We ran GGA-PBEsol on Bi₂CdK₄ (R3̄m, no. 166) and found that its incompressibility is 12 GPa.